First-principles data

| Crystal | Symmetry | Functional | D(EF) with spin-orbit interaction [per eV per atom] |
|---|---|---|---|
| Zr4AlC2Bi | P-6m2 | r2SCAN | 0.28 |